DFT results

PBE gives rutile MgF2 (P42/mnm) (remark: doubtful: it includes the strain energy of another functional's geometry) an energy per atom referenced to the Pa$\bar{3}$ structure of -66.81 meV atom⁻¹.
MS2 predicts that γ-cuprous bromide (F$\bar{4}$3m, cubic) has an energy per atom referenced to the Pa$\bar{3}$ structure of -21.24 meV atom⁻¹.